## Cu monomer on Ta(110) with a quarter of the first-layer atoms replaced by In
r²SCAN+rVV10 results
remark: the added element's arrangement is assumed
shortest adatom–Ta bond length at the saddle point of the hop with the lowest activation energy: 2.43 Å
elevation above the unadsorbed surface's outermost atom at the activated state of the easiest hop: 1.58 Å
net atomic charge from Bader analysis at the saddle of the easiest hop: -0.29 e
absolute Hirshfeld spin moment of the adatom at the saddle point of the easiest hop: 0.00 μB

## one Ag atom adsorbed on the Ta-terminated side of a clean θ-TaN(0001) slab
rev-vdW-DF2 results
nearest-neighbor Ta distance at the lowest-energy site: 2.79 Å
zad − z_top(clean) at the lowest-energy site: 2.20 Å
QTAIM (Bader) charge at the minimum-energy site: -0.36 e
unsigned Hirshfeld spin moment of the adatom in its ground-state adsorption site: 0.00 μB